r²SCAN+rVV10 predicts that alpha-HgS has a shear elastic modulus of 15 GPa and a modulus of elasticity of 37 GPa.

DFT-r2SCAN gives a TaW3B4(11-1) slab (Pm) an E_surf of 2.8 J m⁻².

r²SCAN+rVV10 predicts that Zn2PCl (I-42d) has an E_form of -0.7 eV per atom.

DFT-r2SCAN gives a neutral B vacancy (V_B) in LaBN2 (P-1) a change in total cell magnetization due to one vacancy of 1 Bohr magnetons.